Computed values

1. a-WO3, one H2 molecule, most favorable site in one cell, center to nearest glass atom 2.9 Å before insertion, shortest contact after insertion 2.67 Å for H–O: PBE0-D3(BJ) on r2SCAN+rVV10 geometries (remark: not checked against measurements; a learned potential made the glass; its cells are open ones, with large voids; a structure isn't fully relaxed) insertion energy (from the gas phase, negative when bound) -0.14 eV
2. amorphous Ga-Zn oxide (Ga:Zn = 1:2), Zn atom (bonded to 4 O; 3.70 Å from the defect) at an O vacancy holding one H (charge -1; as H on metal; the missing O was bonded to 1 Ga and 2 Zn; nearest metals Zn at 1.5 Å, Ga at 1.6 Å, Zn at 1.9 Å, Ga at 3.2 Å and Zn at 3.2 Å): LAK on r2SCAN geometries (remark: such values missed their lab check; a learned potential made the glass; metals trap two of the electrons, and in HSE06 such forms are almost never as stable as charge +1) C_Q(⁶⁷Zn) 19.5 MHz
3. pristine (1-102) face of the α polymorph of Al2O3, ordered monolayer of the phosphonic acid C8H19O3P (R-PO(OH)2 → RPO3H* + H*, R = octyl, H* on a surface anion): BEEF-vdW on rev-vdW-DF2 geometries (remark: not checked against measurements; a small difference, which magnifies errors; at one density or more, protons moved, so the layer isn't quite the equation's product) energy change per molecule added on taking the packing density from 2.74 to 4.11 per nm² (negative if energy is released) -3.6 eV
4. SiO2 on Si(001), model 2, Si dangling bond (backed by three Si, a centre of the Pb family) near the interface, 1.1 Å into the Si from interface 1, total charge 0, reaction: Si-H → bare Si + H in a nearby bond: HSE06 + transition-state theory with a kT/h prefactor (remark: one path at one site in one model; this method missed its lab check) log10 of the zero-point-energy-corrected forward reaction frequency in Hz (s⁻¹) at 125 °C -20.1, log10 of the zero-point-energy-corrected forward reaction frequency in Hz (s⁻¹) at 400 °C -6.4, log10 kr (s⁻¹, ZPE-corrected, T = 125 °C) 4.9, log10 kr (s⁻¹, ZPE-corrected, T = 400 °C) 8.4
5. a-Ga-Zn-O (cation ratio Ga:Zn = 1:5), O atom (bonded to 1 Ga and 2 Zn; 3.01 Å from the defect) at interstitial H (charge -1; as a hydroxyl; nearest metals Zn at 2.5 Å, Zn at 2.5 Å, Zn at 3.3 Å, Zn at 3.4 Å and Zn at 3.6 Å): LAK on r2SCAN geometries (remark: such values missed their lab check; a learned potential made the glass; it may ionize in a larger cell; metals trap two of the electrons, and in HSE06 such forms are almost never as stable as charge +1) electric quadrupole coupling constant C_Q of the O-17 nucleus 4.58 MHz
6. Si dangling bond (backed by two N and one O) with an added SH near the Si2N2O/Si(001) interface, 3.4 Å into the a-Si2N2O from interface 2: DFT-HSE06 (remark: one site in one model; its depth differs with its charge) total spin magnetic moment (q = 0) 0.00 μ_B
7. amorphous InGaZnO4, O atom (neighbours Ga at 1.86 Å (which has 5 O), Ga at 2.01 Å (5 O), In at 2.11 Å (5 O); H at 2.21 Å; 2.21 Å from the defect) at an O vacancy with one H 2.6 Å away (charge -1; as H on metal; the missing O was bonded to 1 In, 1 Ga and 1 Zn; the metals nearest to the vacant site are In at 1.5 Å, Ga at 1.6 Å, Ga at 2.6 Å, Ga at 3.5 Å and Ga at 3.6 Å): LAK ΔSCF on r2SCAN geometries (remark: not checked against measurements; a learned potential made the glass; the structure isn't a minimum in HSE06; metals trap two of the electrons, and in HSE06 such forms are almost never as stable as charge +1; without the cell's charged background, about 0.2 eV higher per unit of positive charge) O 1s core-level binding energy shift relative to the O average in the defect-free film -0.95 eV
8. Mn_3/H:Si(100)-(2×1), each dimer atom singly H-capped, lowest-energy configuration found, surface reaction allowed: rev-vdW-DF2 (remark: the same calculation in r2SCAN+rVV10 missed its lab check; it reacts with the surface, and a lower structure may well be missing) cohesive energy per atom of the adsorbed cluster, including its bonding to the surface, vs. free atoms (positive = bound) 2.42 eV
9. gas-phase ligand-exchange reaction BH2Br + SiH4 → BH3 + SiH3Br: ωB97X-D3(BJ) ΔS of reaction at 1 bar and 298 K 0.2 J/(mol K), change in zero-point energy on reaction 0.3 kJ mol⁻¹
10. CH3OH(ad) → CH3O(ad) + H(ad) on Cp/Rh(211) (Cp precoverage 1.7 × 10¹⁴ cm⁻²), periodic surface cell of 1.78 square nanometres: harmonic transition-state theory on r2SCAN+rVV10//rev-vdW-DF2 (remark: the same calculation in rev-vdW-DF2 missed its lab check on clean surfaces' barriers; the search may have missed a lower arrangement of the layer; any barrier to entering the layer is left out; the slab's lower magnetic state isn't used) log10 of the reactive sticking coefficient at 300 °C, neglecting site blocking by the layer -0.1
11. beta-silicon nitride (No. 176), P incorporated on the Si sublattice adjacent to Ti incorporated on the Si sublattice (PSi–TiSi), charge -2, spin 1/2, about C1 symmetry, nucleus: Si with 4 N at 1.67 to 1.75 Å, 3.1 Å from the atom with the most spin: DFT-HSE06 Voronoi spin population of the atom 0.004 electrons, s-orbital spin population in the atom's PAW sphere 0.002 electrons, p-orbital spin population in the atom's PAW sphere 0.002 electrons
12. fluorinated (001) surface of monoclinic HfO2 with a bridging F coverage of 7.6 nm⁻², F atom (bonded to Hf of the surface) of reacted ClF3 (split into ClF2 (on O) and F (on Hf)), θ = 0.95 nm⁻²: r2SCAN+rVV10 (remark: one of several forms of this termination; the surface is metastable, as it has a lower form; other products may be lower) d(F–Hf_surf) 1.97 Å, vertical position with respect to the top non-H surface atom prior to adsorption 0.9 Å